Simulation summary

HfZrO4 in Pc, Si on Hf's site next to W on Hf's site, an ordered alloy, in its lowest form at each charge
functional: HSE06
remark: the supercell may bias an open shell's anisotropy; it may have changed its form; not checked against measurements
(+1/0) charge transition level above the VBM at +1.5% hydrostatic volume change: 3.868 eV
defect level E(+1/0) − E$_v$, (001) biaxial strain of -2%: 3.871 eV
defect level E(+1/0) − E$_v$, (001) biaxial strain of +2%: 3.955 eV